DFT results

compound & system & theory & bond distance from strontium to the nearest carboxyl oxygen of the ligand [Å] & longest bond distance between Sr and a carboxyl O of the ligand [Å] & distance from Sr to the nearest coordinated water oxygen [Å] & longest Sr–OH2 bond length [Å] & Sr–OH distance [Å] \\
\hline
monoanion [Sr(C$_3$H$_2$O$_4$)(OH)(H$_2$O)$_5$]⁻ in water solution & roughly dodecahedral, singlet, ligand bound by 2 carboxyl O; ligand, in any protonation state: malonate & B3LYP-D4/C-PCM with no outer waters & 2.593 & 2.601 & 2.551 & 2.660 & 3.056 \\